Calculated properties

## Cs₃Ga₃O₁₆V₄ (space group P-1, no. 2)
r²SCAN results
average Bader volume of Cs: 35.0 Å^3
average Bader volume of Ga: 7.1 Å^3
average Bader volume of V: 7.7 Å^3
average Bader volume of O: 16.3 Å^3

## Ga₃Rh₄Y₂ (space group Cmce, no. 64)
r²SCAN results
average Bader volume of Y: 14.7 Å^3
average Bader volume of Rh: 20.3 Å^3
average Bader volume of Ga: 14.0 Å^3

## C₂₄H₁₆FeN₁₀Se₂ (space group P-1, no. 2)
r2SCAN+rVV10 results
average Bader volume of Fe: 8.1 Å^3
average Bader volume of C: 10.3 Å^3
average Bader volume of N: 12.5 Å^3
average Bader volume of H: 6.3 Å^3
average Bader volume of Se: 40.4 Å^3

## C₇H₆OS (space group P-1, no. 2)
r2SCAN+rVV10 results
average Bader volume of C: 9.6 Å^3
average Bader volume of H: 6.0 Å^3
average Bader volume of O: 18.1 Å^3
average Bader volume of S: 25.4 Å^3

## La₂O₄SiTe (space group Pbcm, no. 57)
r²SCAN results
average Bader volume of La: 19.1 Å^3
average Bader volume of Si: 2.8 Å^3
average Bader volume of O: 14.0 Å^3
average Bader volume of Te: 38.0 Å^3

## Ba₈Cu₂Ni (space group C2/m, no. 12)
r2SCAN+rVV10 results
average Bader volume of Ba: 52.0 Å^3
average Bader volume of Ni: 36.9 Å^3
average Bader volume of Cu: 37.9 Å^3

## GaSn₂Zn (space group R3m, no. 160)
r²SCAN results
average Bader volume of Zn: 17.8 Å^3
average Bader volume of Ga: 21.8 Å^3
average Bader volume of Sn: 27.1 Å^3

## Ni₅RhZn₆ (space group Cmmm, no. 65)
r²SCAN results
average Bader volume of Ni: 12.1 Å^3
average Bader volume of Rh: 16.1 Å^3
average Bader volume of Zn: 11.0 Å^3

## LiO₁₂SbTe₃ (space group P2, no. 3)
r²SCAN results
average Bader volume of Li: 3.1 Å^3
average Bader volume of Sb: 9.1 Å^3
average Bader volume of Te: 8.7 Å^3
average Bader volume of O: 14.3 Å^3

## InMgRh₄Zn₂ (space group P4/mmm, no. 123)
r²SCAN results
average Bader volume of Mg: 5.0 Å^3
average Bader volume of Rh: 18.4 Å^3
average Bader volume of Zn: 11.4 Å^3
average Bader volume of In: 13.8 Å^3

## RbV2O6H (space group C2/c)
r²SCAN results
average Bader volume of Rb: 27.9 Å^3
average Bader volume of V: 7.8 Å^3
average Bader volume of O: 18.8 Å^3
average Bader volume of H: 1.2 Å^3

## LaCoGe3 (space group I4mm)
r²SCAN results
average Bader volume of La: 21.0 Å^3
average Bader volume of Co: 14.3 Å^3
average Bader volume of Ge: 19.2 Å^3